DFT results

Task: estimate the r2SCAN+rVV10 result for a T-phase (P4mm) KNbO3 (001) layer between two grounded Ir (001) contacts (17 cation planes thick, ending in NbO2, fcc Ir strained to fit the film, abrupt single-domain model, planes counted from the interface that the polarization points away from) (remark: not checked against measurements).
Answer: avg. cation Bader charge, cation plane no. 7 2.86 e, avg. cation Bader charge, cation plane no. 8 0.83 e, avg. cation Bader charge, cation plane no. 9 2.86 e, avg. cation Bader charge, cation plane no. 10 0.83 e, avg. cation Bader charge, cation plane no. 11 2.86 e and avg. cation Bader charge, cation plane no. 12 0.83 e

Task: estimate the r2SCAN-D4/SMD//B3LYP-D4 result for the reaction in which ClO⁻ in water oxidizes the silicon–silicon bond of the Si model cluster Si(SiH3)F2-SiH3 (3 further explicit waters, etchant at 1 mol/L, multistep oxidation) (remark: this method missed its lab check; rough, as its top isn't a saddle).
Answer: activation free energy at 25 °C (largest rise from the reactants or any earlier minimum, on or off the pathway) 40.9 kJ mol⁻¹ and log10 k (Eyring, per bond, k in s⁻¹, 25 °C, 1 M etchant) 5.6

Task: estimate the LAK on r2SCAN geometries result for an O atom (neighbours Ga at 1.88 Å (which has 3 O), Ga at 1.92 Å (5 O), Zn at 1.99 Å (4 O); 1.79 Å from the defect) at an O vacancy holding one H (charge -1; as H on metal; the missing O was bonded to 2 Ga and 2 Zn; nearest metals Ga at 1.3 Å, Zn at 1.8 Å, Zn at 2.1 Å, Zn at 3.2 Å and Zn at 3.4 Å) in a-Ga-Zn-O (cation ratio Ga:Zn = 1:1) (remark: such values missed their lab check; a learned potential made the glass; metals trap two of the electrons, and in HSE06 such forms are almost never as stable as charge +1; the sign means little, as η is near 1).
Answer: ¹⁷O NMR quadrupolar coupling parameter C_Q 4.11 MHz and asymmetry parameter of the nuclear quadrupole interaction 0.93

Q: What does PBEsol on r2SCAN+rVV10 geometries give for a free-standing (111) slab of monoclinic (P21/c) HfO2 with 5 cation layers (with 2 H2O taken up on each face per 49 Å² cell) (remark: not checked against measurements)?
A: The energy above the monoclinic bulk (space group P21/c), with H2O referenced to the free molecule at 0 K is 89.9 meV per cation.

Task: estimate the harmonic transition-state theory on rev-vdW-DF2 result for the reaction Ir(PF3)3* → Ir(PF3)2* + PF3* on Si-terminated IrSi(011) (axes b < a < c) (remark: this method missed its lab check on barriers; the saddle has no imaginary mode on a rigid slab).
Answer: log10 of the forward rate constant in s⁻¹ at 200 °C 4.8, log10 of the forward rate constant in s⁻¹ at 300 °C 6.2, log10 of the forward rate constant in s⁻¹ at 400 °C 7.2 and common logarithm of the rate constant of the back reaction in s⁻¹ per site, at 300 °C and unit coverages 1.3

Q: What does r2SCAN+rVV10 give for the reaction aniline → C6H6N* + H* (by C-H scission) on Co(0001) surface with a full monolayer of hydrogen adsorbed at fcc sites (0.84 nm² cell)?
A: The net Bader charge of the reacting C atom at the TS is -0.15 e and the net Bader charge of the reacting H atom at the TS is -0.07 e.

Task: estimate the rev-vdW-DF2 result for SnCl4 adsorbed on bare NiAl(110) (coverage 1.08 per nm², reacted: split into SnCl3 (on Al and Ni) and Cl (on Al and Ni), 1 Sn-Cl bond opened) (remark: the same calculation in r2SCAN+rVV10 missed its lab check; other products may be lower).
Answer: adsorption energy of the reacted state relative to the gas-phase molecule (negative if exothermic) -3.46 eV

Task: estimate the PBEsol ΔSCF on r2SCAN+rVV10 geometries result for a C atom (bonded to 2 C and N) of intact adsorbed aniline on a-InGaZnO4 (6.9 OH/nm²) (coverage 0.86 per nm²) (remark: its lab check passed, but had no case like this; one small patch, and a learned potential made the glass; the surface is metastable, as it has a lower form).
Answer: C 1s BE (vs. E_vac of the adsorbate-free surface, one-point calibration to experiment) 291.02 eV

Q: What does r²SCAN give for S at the fcc Cu Σ9 (221)[1-10] symmetric tilt GB (one solute atom per 0.77 nm²) (remark: not checked against measurements)?
A: The surface segregation energy from a substitutional site in bulk Cu, solute at its most stable site on either fracture surface (negative if bound) is -2.50 eV.

Q: What does harmonic transition-state theory on optB88-vdW//rev-vdW-DF2 give for the elementary step SiH3F* + * → SiH2F* + H* on Mo(110) (remark: the same calculation in rev-vdW-DF2 missed its lab check on barriers; it probably has a faster way to split)?
A: The log10 of the forward rate constant in s⁻¹ at 200 °C is 12.8, the log10 of the forward rate constant in s⁻¹ at 300 °C is 12.8, the log10 of the forward rate constant in s⁻¹ at 400 °C is 12.8, the common logarithm of the rate constant of the back reaction in s⁻¹ per site, at 300 °C and unit coverages is 8.7 and the reactive sticking coefficient at 300 °C (log10) is 0.0.

Task: estimate the r2SCAN+rVV10 with PBEsol's Born charges and ε∞ result for anatase (TiO2)_8 containing 1 substitutional Hf at Ti positions ((101) film at +2% biaxial strain, space group P1, the ideal anatase cell's axes, single domain at 0 K and fixed strain) (remark: this method missed its lab check; the cell is polar, so this may be a frozen ferroelectric's response).
Answer: smallest eigenvalue of the static dielectric tensor 27.0, intermediate principal static relative permittivity 58.8 and static relative permittivity εr (maximum principal value) 101

Q: What does HSE06 on r2SCAN geometries give for an In atom (bonded to 6 O; 2.80 Å from the defect) at interstitial H (charge +1; as a hydroxyl; nearest metals In at 2.5 Å, In at 2.6 Å, Ga at 2.6 Å, In at 2.6 Å and In at 2.7 Å) in amorphous In-Ga oxide (In:Ga = 2:1) (remark: such values missed their lab check, which had only other elements; a learned potential made the glass)?
A: The ¹¹⁵In nuclear quadrupole coupling constant (C_Q) is 191 MHz.

Task: estimate the ωB97M-V/C-PCM//B3LYP-D4 result for the solution-phase reaction Si(OH)2(OSiH3)(CH2CH3) + H3PO4 → Si(OH)2(CH2CH3)(OP(O)(OH)2) + SiH3(OH) (solvent: water) (undissociated molecules at 1 mol/L in pure water, no explicit solvent) (remark: checked against only a few measurements).
Answer: free-energy change ΔG from reactants to products at 25 °C 5.2 kJ mol⁻¹

Q: What does ωB97X-D3(BJ) give for gaseous InH2Et⁻ (doublet, anion of: ethyldihydridoindium)?
A: The In–H interatomic distance (central atom to ligand) is 1.794 Å, the In–C interatomic distance (central atom to ligand) is 2.227 Å, the carbon–indium–hydrogen angle is 109 ° and the H–In–H angle is 110 °.

Q: What does r2SCAN+rVV10 give for the reaction BH3(g) + H* → BH2* + H2(g) (exchange with a surface group; the two bonds swap partners) at a surface Ge atom next to Ge on H-terminated Si(001)-(2×1) (2.36 nm² cell)?
A: The interatomic distance of the newly created B-Ge bond in the reaction product is 1.98 Å.

Task: estimate the harmonic transition-state theory on RPBE//rev-vdW-DF2 result for the reaction WCl4* → WCl3* + Cl* on W(110) (remark: further bonds break past the saddle).
Answer: log10 of the forward rate constant in s⁻¹ at 200 °C 12.1, log10 of the forward rate constant in s⁻¹ at 300 °C 12.2, log10 of the forward rate constant in s⁻¹ at 400 °C 12.3 and common logarithm of the rate constant of the back reaction in s⁻¹ per site, at 300 °C and unit coverages 4.9